Calculated properties

Compound; Space group; Case; Method; Remark; Result
Ga4Al2P5As; P3m1; Zn substituting for Al (next to 3 As and 1 P), 1 in 6; r2SCAN meta-GGA; -; "length of lattice vector a 3.857 Å; unit-cell parameter c 19.23 Å; average distance from the impurity site to the 4 nearest atoms 2.395 Å; volume change per atom -0.338 %"
Bi3Sb3Te8; C2/m; -; r2SCAN meta-GGA; doubtful: the k-mesh, or the interpolation on it, may be too coarse; "length of lattice vector a 15.20 Å; b 8.851 Å; unit-cell parameter c 8.921 Å"
Rh5NiAl4; P4/mmm; -; r2SCAN meta-GGA; -; "length of lattice vector a 2.973 Å; unit-cell parameter c 14.78 Å; density 8.658 g/cm³; average nearest-neighbor distance 2.551 Å; shortest interatomic distance 2.531 Å"
In4Ga4P3As5; P3m1; Sn_P (next to 3 Ga and 1 In), 1 in 9; r2SCAN meta-GGA; -; "length of lattice vector a 4.104 Å; unit-cell parameter c 27.32 Å; average distance from the impurity site to the 4 nearest atoms 2.658 Å; volume change per atom 1.294 %"